Simulation summary

When LuAlO3 in P63/mmc is calculated with PBEsol, the calculated energy band gap is 3.39 eV.

When LiSr2ReO6 in Fm-3m (on the lattice of LiBa2ReO6) is calculated with PBE, the calculated energy band gap is 1.83 eV.

We ran PET-OMAD-S (machine-learned potential) on YSc₂Al₂N₅ in No. 166 (R3m order with 40% unlike pairs) and found that its cell volume per atom is 10.6 Å^3/atom.

We ran SCAN on a two-dimensional crystal of GaGe₂SbS₅ and found that its calculated energy band gap is 0.64 eV.